| Compound | Case | Functional | Remark | Result |
|---|---|---|---|---|
| N2H4* → NH2NH* + H* on Mo(110) precovered with 10.7 F/nm² | supercell area of 1.12 nm² | harmonic transition-state theory on RPBE//rev-vdW-DF2 | the layer has a lower arrangement that the search missed; the layer rearranges into a higher form than its reference, and a lower one may exist; any barrier to entering the layer is left out | log10 of the reactive sticking probability at 300 °C, assuming no blocking by the layer -4.0 |
| the reaction AlH(CH3)2* → Al(CH3)2* + H* on Al/Ni-terminated NiAl(110) precovered with 8.5 CO per nm² | 0.94 nm² cell | harmonic transition-state theory on rev-vdW-DF2 | this method missed its lab check on clean surfaces' barriers; any barrier to entering the layer is left out | log10 of the reactive sticking probability at 300 °C, assuming no blocking by the layer -1.2 |
| decomposition CH3CH(CH3)CH3* → CH3CH(CH2)CH3* + H* over Al-terminated γ-TiAl(110) | - | harmonic transition-state theory on RPBE//rev-vdW-DF2 | - | log10 of the reaction probability per gas-surface collision at 300 °C -19.2 |
| formation of 2 NH2* from N2H4* on Rh(111) at a precoverage of 4.0 NH nm⁻² | supercell area of 1.01 nm² | harmonic transition-state theory on rev-vdW-DF2 | this method missed its lab check on clean surfaces' barriers; any barrier to entering the layer is left out | log10 of the reactive sticking probability at 300 °C, assuming no blocking by the layer 0.0 |
| reaction Ru(acac)2(CO)2* → Ru(acac)2(CO)* + CO* on Al-terminated RuAl(100) precovered with 1.9 acac per nm² | 1.61 nm² cell, acac: acetylacetonate | harmonic transition-state theory on rev-vdW-DF2 | this method missed its lab check on clean surfaces' barriers; the barrier may be too high, as the path starts above the reactants' lowest state; the saddle has no imaginary mode on a rigid slab; any barrier to entering the layer is left out; may be too fast, as any rise to the separated fragments isn't counted | log10 of the reactive sticking probability at 300 °C, assuming no blocking by the layer 0.0 |
| dissociation step *AlH(CH3)2 → *AlH(CH3) + *CH3 on the (110) facet of IrAl terminated by both Al and Ir | - | harmonic transition-state theory on RPBE//rev-vdW-DF2 | it probably has a faster way to split | log10 of the reaction probability per gas-surface collision at 300 °C 0.0 |
| reaction Ru(Me-amd)2(CO)2* → Ru(Me-amd)2(CO)* + CO* on Ru(0001) precovered with 12.6 Si per nm² | 1.59 nm² cell, Me-amd: N,N'-dimethylacetamidinate | harmonic transition-state theory on optB88-vdW//rev-vdW-DF2 | the same calculation in rev-vdW-DF2 missed its lab check on clean surfaces' barriers; the layer has a lower arrangement that the search missed; the surface itself rearranges; the layer rearranges into a lower form than its reference; the search may have missed a lower arrangement of the layer; DFT didn't follow the whole path; may be too fast, as any rise to the separated fragments isn't counted | log10 of the reaction probability per gas-surface collision at 300 °C -4.8 |
| surface step AlH2(acac)* → AlH2* + acac* on the Ir(111) surface | acac: acetylacetonate | harmonic transition-state theory on optB88-vdW//rev-vdW-DF2 | the same calculation in rev-vdW-DF2 missed its lab check on barriers; the path may rise further; the barrier may be far too high, as the path may not begin at the reactant's lowest pose; only an estimate, as no saddle converged | log10 of the reaction probability per gas-surface collision at 300 °C -4.5 |
| the reaction Al(C2H5)3* → Al(C2H5)2* + C2H5* on Al-terminated θ-CuAl2(001) precovered with 2.2 dmap per nm² | 1.83 nm² cell, dmap: 1-dimethylamino-2-propoxide | harmonic transition-state theory on r²SCAN+rVV10//rev-vdW-DF2 | the same calculation in rev-vdW-DF2 missed its lab check on clean surfaces' barriers; the layer rearranges into a higher form than its reference, and a lower one may exist; may be too fast, as any rise to the separated fragments isn't counted | log10 of the reactive sticking probability at 300 °C, assuming no blocking by the layer -9.2 |
| SiF2(a) → SiF(a) + F(a) on Si-terminated C54-TiSi2(111) with 17.6 atoms/nm² of predeposited Si | supercell area of 1.36 nm² | harmonic transition-state theory on r²SCAN+rVV10//rev-vdW-DF2 | the same calculation in rev-vdW-DF2 missed its lab check on clean surfaces' barriers; the layer has a lower arrangement that the search missed; the barrier may be far too high, as the path may not begin at the reactant's lowest pose; the surface itself rearranges; the layer rearranges into a lower form than its reference; the search may have missed a lower arrangement of the layer | log10 of the reaction probability per gas-surface collision at 300 °C 0.0 |
| the reaction SiH3Cl* → SiH2Cl* + H* on Si-terminated CoSi2(111) precovered with 5.4 SiCl per nm² | 1.12 nm² cell | harmonic transition-state theory on RPBE//rev-vdW-DF2 | any barrier to entering the layer is left out; DFT didn't follow the whole path | log10 of the reactive sticking probability at 300 °C, assuming no blocking by the layer -13.3 |
| surface reaction Si3H8_ads → SiH3SiH2SiH2_ads + H_ads on CoSi(100), Co/Si termination | - | harmonic transition-state theory on RPBE//rev-vdW-DF2 | it probably has a faster way to split; no saddle was found on the path | log10 of the reaction probability per gas-surface collision at 300 °C 0.0 |